Computed values

Task: estimate the r²SCAN shifted to the HSE06 gap result for Zn2Sn3O8 in C2/m, no. 12.
Answer: direct absorption edge (α = 1 μm⁻¹) 3.76 eV, calculated energy difference ΔE (absorption onset minus band gap) 0.48 eV, direct absorption edge (α = 10 μm⁻¹) 4.66 eV, 589 nm absorption coefficient due to k-conserving transitions 0.00 per μm and ideal solar cell efficiency for a 0.5 μm thick absorber with direct absorption only 0.5 %